{"compound": "CoThN", "space_group": "P42/mmc", "method": "r2SCAN meta-GGA", "crystallographic density D_x [g cm⁻³]": 10.57, "ΔE vs. competing phases [meV per atom]": 271, "cohesive energy E_c [eV per atom]": 6.03, "DOS(E_F) [per eV per atom]": 0.45}
{"compound": "TlCuThSeS2", "space_group": "Cmcm", "method": "HSE06 hybrid DFT", "computed energy gap [eV]": 2.7}
{"compound": "CsAg4Sb2", "space_group": "R-3m", "method": "r²SCAN+rVV10", "bulk modulus [GPa]": 43}
{"compound": "Fe4Ni5", "space_group": "C2/m", "method": "r2SCAN meta-GGA", "maximum magnetic moment on an individual atom [μ_B]": 3.02, "μ_0M_s [T]": 1.76, "magnitude of the spin polarisation P at the Fermi energy [%]": 58, "energy by which FM order is favored over the best competing order [meV per magnetic atom]": 58}
{"compound": "In2(CN2)3", "space_group": "R-3c", "method": "HSE06 hybrid DFT", "computed energy gap [eV]": 3.4}
{"compound": "Ca2TeSe", "space_group": "R-3m", "method": "r²SCAN+rVV10", "net spin moment [μ_B/atom]": 0.0}
{"compound": "RbAgMgSnO4 (100) surface", "space_group": "P21/c", "method": "r2SCAN meta-GGA", "surface formation energy [J/m^2]": 0.5}
{"compound": "TlScO2(OH)2", "space_group": "Pm", "method": "r²SCAN+rVV10", "net spin moment [μ_B/atom]": 0.0}
{"compound": "YAsS (100) surface", "space_group": "Pnma", "method": "r2SCAN meta-GGA", "valence band maximum below the vacuum level [eV]": 5.3}
{"compound": "KH11C6O2 (001) surface", "space_group": "P-1", "method": "r²SCAN+rVV10", "semilocal ionisation potential IP = E_vac − E_V [eV]": 5.62, "electron affinity at the semilocal level [eV]": 0.31}
{"compound": "NaHf3N4", "space_group": "P63mc", "method": "r2SCAN meta-GGA", "shear modulus μ [GPa]": 108, "Young's modulus of elasticity [GPa]": 265}
{"compound": "ThP2S6", "space_group": "P42/m", "method": "HSE06 hybrid DFT", "computed minimum vertical gap between the valence and conduction bands [eV]": 3.60, "computed band gap in the presence of spin-orbit coupling [eV]": 3.49, "crystallographic density D_x [g cm⁻³]": 3.27, "ΔE vs. competing phases [meV per atom]": -26}
{"compound": "Ca3BiCuTi3O12", "space_group": "P1", "method": "r2SCAN meta-GGA", "bulk modulus [GPa]": 163}
{"compound": "CuCr2O6(OH)2", "space_group": "P21/c", "method": "r²SCAN+U+rVV10", "mean atomic volume [A^3/atom]": 12}
{"compound": "RbAgTe", "space_group": "Pmma", "method": "HSE06 hybrid DFT", "computed minimum vertical gap between the valence and conduction bands [eV]": 2.02, "computed band gap in the presence of spin-orbit coupling [eV]": 1.97}
{"compound": "BeSc2Se4", "space_group": "Fd-3m", "method": "r2SCAN meta-GGA", "crystallographic density D_x [g cm⁻³]": 4.48, "ΔE vs. competing phases [meV per atom]": 66, "cohesive energy E_c [eV per atom]": 4.75}
{"compound": "Fe5Al8", "space_group": "I4/m", "method": "r2SCAN meta-GGA", "mean atomic volume [A^3/atom]": 13}
{"compound": "LaCO", "space_group": "C2/m", "method": "r²SCAN+rVV10", "net spin moment [μ_B/atom]": 0.0}
{"compound": "WIr", "space_group": "Pmma", "method": "r2SCAN meta-GGA", "crystallographic density D_x [g cm⁻³]": 21.00, "ΔE vs. competing phases [meV per atom]": -26, "cohesive energy E_c [eV per atom]": 7.85, "DOS(E_F) [per eV per atom]": 0.49}
{"compound": "LaWO4I", "space_group": "Pc", "method": "r²SCAN+U", "bulk modulus [GPa]": 72}
{"compound": "Li2Pt3Cu2 (120) surface", "space_group": "Ibam", "method": "r2SCAN meta-GGA", "WF [eV]": 3.9}
{"compound": "Li2ZnF4 (130) surface", "space_group": "Cmmm", "method": "r2SCAN meta-GGA", "remark": "perhaps lowered by a distortion", "surface formation energy [J/m^2]": 0.3}
{"compound": "Na2Mg2Zr6Al2N3", "space_group": "P-3m1", "method": "r2SCAN meta-GGA", "computed energy gap [eV]": 0.0}
{"compound": "Al3F11", "space_group": "C2/c", "method": "HSE06 hybrid DFT", "computed minimum vertical gap between the valence and conduction bands [eV]": 6.94}
{"compound": "Hf4ReMnIr2", "space_group": "R-3m", "method": "r2SCAN meta-GGA", "formation enthalpy [eV per atom]": -0.7}
{"compound": "GeMo7Si16O48", "space_group": "P2", "method": "r²SCAN+U", "remark": "the magnetic order is undecided", "maximum magnetic moment on an individual atom [μ_B]": 1.06, "μ_0M_s [T]": 0.08}
{"compound": "W2C", "space_group": "P4/nmm", "method": "revTPSS", "formation enthalpy [eV per atom]": 0.0, "measured": "W2C (β): formation enthalpy -26 kJ/mol, or -0.0898 eV/atom (single crystal)"}
{"compound": "YZrSb", "space_group": "I4/mmm", "method": "r2SCAN meta-GGA", "formation enthalpy [eV per atom]": -0.9}
{"compound": "(VO)2(SO4)2·H2O", "space_group": "P-1", "system": "(001) surface", "method": "r²SCAN+U+rVV10", "valence band maximum below the vacuum level [eV]": 6.8}
{"compound": "Ca13Cd4O17", "space_group": "P4/mmm", "method": "r2SCAN meta-GGA", "shear modulus μ [GPa]": 63, "Young's modulus of elasticity [GPa]": 157}
{"compound": "BeSi30N40", "space_group": "Pm", "method": "r2SCAN meta-GGA", "net spin moment [μ_B/atom]": 0.0}
{"compound": "BaSr4O5", "space_group": "P-3m1", "method": "r2SCAN meta-GGA", "bulk modulus [GPa]": 89}